Simulation summary

CrB [Cmcm] (+3% shear strain between [001] and [010]) was studied in hybrid DFT (HSE06), where its D(E) averaged from about 0.2 eV below to about 0.2 eV above E_F equals 0.414 states/eV per atom, its average Fermi velocity equals 4.922 10⁵ m/s, its strain energy E_s equals 5.461 meV/atom and its shear stress component equals 7.347 GPa.

orthorhombic Si3Sr4Zn [#25] was studied in DFT (r2SCAN), where its D(E) averaged from about 0.2 eV below to about 0.2 eV above E_F equals 0.391 states/eV per atom.

orthorhombic CoReTi4 [#65] was studied in HISS+SOC, where its D(E) averaged from about 0.2 eV below to about 0.2 eV above E_F equals 0.791 states/eV per atom.

Within DFT (PBEsol), In7Te [Fm-3m] (+0.8% uniaxial strain along [111]) (remark: doubtful: the k-mesh, or the interpolation on it, may be too coarse) is found to have a D(E) averaged from about 0.2 eV below to about 0.2 eV above E_F of 0.381 states/eV per atom, a strain energy E_s of 0.351 meV/atom and a stress along the uniaxial loading direction (positive for tension) of 0.512 GPa.

Within DFT (PBEsol), tetragonal Ge2LaRu2Sr [#99] is found to have a D(E) averaged from about 0.2 eV below to about 0.2 eV above E_F of 0.752 states/eV per atom.

tetragonal ordered CoMoSi1.5Ge0.5 [#99] was studied in vdW-DF-cx, where its D(E) averaged from about 0.2 eV below to about 0.2 eV above E_F equals 0.798 states/eV per atom.

Within TASK, monoclinic AgNi2Sn6 [#12] (+1.5% biaxial strain in the (001) plane) is found to have a D(E) averaged from about 0.2 eV below to about 0.2 eV above E_F of 0.419 states/eV per atom.

Within DFT (r2SCAN), tetragonal AlGeTa4 [#97] is found to have a D(E) averaged from about 0.2 eV below to about 0.2 eV above E_F of 0.550 states/eV per atom.

Within hybrid DFT (HSE06), V5W2 [R-3m] is found to have a D(E) averaged from about 0.2 eV below to about 0.2 eV above E_F of 0.857 states/eV per atom.

Within MVS, orthorhombic Ti3Zn5 [#47] is found to have a D(E) averaged from about 0.2 eV below to about 0.2 eV above E_F of 0.558 states/eV per atom, a spin polarisation near the Fermi level of -0.23 % and a largest atomic spin magnetic moment of 0.774 Bohr magnetons.

Within BEEF-vdW, AgCu2I4 [P-42m] (at 1 GPa) is found to have a D(E) averaged from about 0.2 eV below to about 0.2 eV above E_F of 0.848 states/eV per atom.

Y2Pt2In [P4/mbm] was studied in DFT (PBEsol) (remark: doubtful), where its D(E) averaged from about 0.2 eV below to about 0.2 eV above E_F equals 0.529 states/eV per atom.